Simulation summary

r²SCAN+rVV10 run on unsupported 2-cation-layer (001) slab cleaved from ferroelectric o-ZrO2 (Pca21), polar axis along c, 1×2 cell, 1 O²⁻ moved from the negative to the positive face per 53 Å² cell, face polarity as cut (remark: not checked against measurements; the film left that phase as it relaxed, and what it became depends on the search) finished: excess stress per surface in the direction of the 5.06 Å cell edge (positive values tensile) = -1.10 N/m, surface excess stress per side of the slab, at right angles to the 5.06 Å cell axis (negative if compressive) = 0.56 N/m, absolute off-diagonal in-plane component of the excess stress tensor per face, with one axis along the 5.06 Å cell edge = 0.62 N/m